First-principles data

crystal	system	method	remark	result
clean (110) surface of GaAs	Cl atom (in ClMoO2; bonded to Mo) of the adsorbed product of the step MoO2Cl2 → MoO2Cl* + Cl*, adsorption density 0.74 nm⁻²	r2SCAN ΔSCF on r2SCAN+rVV10 geometries	not checked against measurements; the product may have lower forms	initial-state part of the Cl 2p3/2 shift (relative to Cl bonded to Mo in gaseous MoO2Cl2) 0.06 eV
SiO2(101) surface (α-cristobalite) bearing 4.9 OH/nm² as single silanols	reaction O-H* + SiMe3Cl + MeNH2 → O-SiMe3* + MeNH2·HCl (first ligand exchange), A = 1.63 nm² per surface cell	rev-vdW-DF2//r2SCAN+rVV10	not checked against measurements	co-adsorption energy of both molecules before reaction (negative if bound) -1.35 eV; reaction energy (from the separated reactants to the separated products) -0.78 eV; reaction energy (from the separated reactants to the separated products, at the best site found) -0.85 eV; reaction energy (from the separated reactants to the adsorbed products, before desorption) -2.13 eV; desorption energy of the gaseous product 1.34 eV
InGaZnO4 (amorphous, low density, 5.53 g/cm³)	O atom (bonded to 1 In, 1 Ga and 2 Zn; 2.87 Å from the defect) at interstitial H (charge +1; as a hydroxyl; nearest metals In at 2.5 Å, Zn at 2.6 Å, Zn at 2.8 Å, Ga at 2.9 Å and Zn at 3.2 Å)	r²SCAN	not checked against measurements; a learned potential made the glass; without the cell's charged background, about 0.2 eV higher per unit of positive charge; with the core hole its sign may differ	initial-state O 1s binding-energy shift (relative to its element's mean in the defect-free film) -0.09 eV; initial-state O 1s binding-energy shift (relative to the same atom without the defect) -0.10 eV
C on Si's site with added H near the interface of HfO2/SiO2 on Si0.75Ge0.25(001) strained to Si	depth 3.1 Å in Si0.75Ge0.25 from interface 1, upper Si0.75Ge0.25(001)/SiO2 interface	r²SCAN	one site in one model; shallow levels aren't counted	stable charge with the Fermi level at the VBM of Si0.75Ge0.25 0.00 e; stable charge with the Fermi level at the CBM of Si0.75Ge0.25 -1 e
aqueous oxidation of the Si-Si bond of Si(GeH3)2(OH)-SiH3 (a cluster model of SiGe) by HO2⁻	3 additional explicit water molecules, 1 M etchant, stepwise oxidation	ωB97M-V/SMD//B3LYP-D4	this method missed its lab check	Gibbs energy of the reactant complex relative to the separated reactants (25 °C) -16.1 kJ/mol; Gibbs energy of the first transition state relative to the separated reactants (Si-O forms, 25 °C) 19.0 kJ/mol; Gibbs energy of the intermediate relative to the separated reactants (adduct, 25 °C) -2.7 kJ/mol; Gibbs energy of the second transition state relative to the separated reactants (Si-O forms, Si-Si breaks, O-O breaks and 2 H transfers, 25 °C) 28.7 kJ/mol; Gibbs energy of the product complex relative to the separated reactants (25 °C) -535.1 kJ/mol
AlAs (aluminum arsenide)	lithium interstitial defect	DD-RSH-CAM + a hydrogenic model with r2SCAN's band mass	a lower state may be missing; this method missed its lab check	transition level above valence band (+1/0) 2.19 eV; transition level below conduction band (+1/0) 0.04 eV
fluorinated rutile SnO2(110) (9.3 F/nm²)	reaction Sn* + 4 F* + 2 SiH4(g) → Sn vacancy + SnH2F2(g) + 2 SiH3F(g) at a top Sn atom (originally bonded to 5 O and 1 F), surface area of 1.29 nm² per cell	RPBE//r2SCAN+rVV10	r2SCAN+rVV10 missed its lab check on which materials etch; sensitive to the slab's thickness	overall reaction energy per atom removed 1.09 eV
Al0.25Ga0.75N grown pseudomorphically on GaN(0001)	N atom (bonded to 1 H at 1.00 Å, 1 Al at 1.91 Å and 2 Ga at 1.97 Å; bonded to the added H; 3.9 Å into the Al0.25Ga0.75N from the interface at the N face (000-1) of GaN) at interstitial H (charge +1; 4.9 Å into the Al0.25Ga0.75N from the interface at the N face (000-1) of GaN) in a stack	r2SCAN ΔSCF on HSE06 geometries	atoms' shifts narrowly missed their lab check; one small model of the interface; the alloy is an ordered stand-in; includes this model's interface dipole	core-level N 1s binding-energy shift (relative to the mean line inside the GaN without the defect) 1.25 eV
perovskite SrTiO3/CaZrO3 (111) superlattice	3 and 1 cation planes in turn, stress-free, space group R3, pseudocubic axes a ≤ b ≤ c	GGA-PBEsol	not checked against measurements	lattice constant a 3.932 Å; lattice constant b 3.932 Å; lattice constant c 3.932 Å; volume per formula unit 60.81 Å³; mean bond angle at the anions that join octahedra 161.9 degrees; largest deviation of a cell angle from 90° 0.3 degrees
FeB-type HfSi	r2SCAN-relaxed structure, b < c < a	HSE06 + Boltzmann transport with a constant mean free path	not checked against measurements	transverse orbital magnetoresistance Δρ/ρ (averaged over three axes, with field times mean free path at 100 T nm) 4.6 %; transverse orbital magnetoresistance Δρ/ρ (averaged over three axes, with field times mean free path at 1000 T nm) 140 %; longitudinal orbital magnetoresistance Δρ/ρ (averaged over three axes, with field times mean free path at 100 T nm) 2.1 %; longitudinal orbital magnetoresistance Δρ/ρ (averaged over three axes, with field times mean free path at 1000 T nm) 39 %
AlH(CH3)2* + ScBr3* → AlH(CH3)2Br* + ScBr2* on Al3Sc(111) (Al/Sc termination)	-	optB88-vdW//rev-vdW-DF2	the same calculation in rev-vdW-DF2 missed its lab check; the saddle is only one stage's, and another may be higher; DFT didn't follow the whole path; the top lies below the separated reactants or products	activation barrier from the separately adsorbed reactants 0.69 eV
hydrolysis of the Si–O bond in the SiO2 cluster model Si(OH)3-OSiF3 by H2O in aqueous solution	3 additional explicit water molecules, pure water, associative mechanism	LC-ωPBE-D3(BJ)/SMD//B3LYP-D4	this method missed its lab check; in ωB97M-V/SMD it lies below a neighboring minimum, so is no barrier from that side	Gibbs energy of the second transition state relative to the separated reactants (H transfer, 25 °C) 45.3 kJ/mol